Calculations on antiperovskite Ti₃InC with WC yield a density of electronic states g(E) within roughly 0.2 eV on either side of the Fermi level of 0.678 states/eV per atom.

With GGA-PBEsol, we obtain for tetragonal Na₃NbO₈ [I-42m, No. 121] ((001) plane strained biaxially by -1%) a calculated band gap of 2.62 eV.

Calculations on hexagonal MoSSe [P-6m2, No. 187] (at p = 3 GPa) with DFT-LDA yield a lowest zone-center optical phonon frequency (negative if imaginary) of 44.06 cm-1.

With vdW-DF-cx, we obtain for a sheet of As a calculated band gap of 0.71 eV.

Calculations on monoclinic KMnP₂S₇ [C2, No. 5] with GGA-PBE yield an E_f of -0.52 eV atom⁻¹.

With GGA-PBE, we obtain for a nanosheet of Bi₅SbS₉ (biaxial in-plane strain ε = +1%) an ionisation energy of 6.22 eV.

Calculations on monoclinic Na₂AlInSi₄O₁₂ [C2, No. 5] with GGA-PBE yield a me* of 0.44 m_0.

With MACE-MPA-0 (machine-learned potential), we obtain for orthorhombic Gd₃CeO₄ [Amm2, No. 38] (at p = 15 GPa) a V/N of 17.0 Å^3/atom.

Calculations on a nanosheet of TaWTe₄ with RPBE yield an electron work function of 4.77 eV.

With SevenNet-l3i5 (machine-learned potential), we obtain for monoclinic RuSTe [Cm, No. 8] a V/N of 20.7 Å^3/atom.

With PET-MAD-S 1.6+D3(BJ) (machine-learned potential), we obtain for monoclinic ZrSnS₄ [P2/m, No. 10] (at p = 1.5 GPa) a V/N of 22.0 Å^3/atom.

With DFT-LDA, we obtain for tetragonal TaNbRu₆ [P4/mmm, No. 123] (uniaxial strain ε = -1.5% along [100]) a calculated band gap of 0.00 eV.

Calculations on hexagonal In₂GaAlO₆ [P-6m2, No. 187] ((11-20) plane strained biaxially by -2%) with WC yield a calculated minimum direct band gap of 2.248 eV.

With GGA-PBE, we obtain for monoclinic GeSiO₄ [C2, No. 5] ((001) plane strained biaxially by -1.6%) a me* of 0.59 m_0.

With GGA-PBEsol, we obtain for half-Heusler ScPdSb ((110) plane strained biaxially by +0.75%) a density ρ of 7.219 g/cm³, an average nearest-neighbour interatomic distance of 2.724 Å, a shortest Sc nearest-neighbour distance of 2.723 Å, a maximum first-shell bond length around scandium of 2.742 Å and an out-of-plane strain ε⊥ for the (110) orientation of -0.609 %.

Calculations on cubic Cu₃Zn₃P₄ [P-43m, No. 215] with PET-OMat-S (machine-learned potential) yield a V/N of 16.9 Å^3/atom.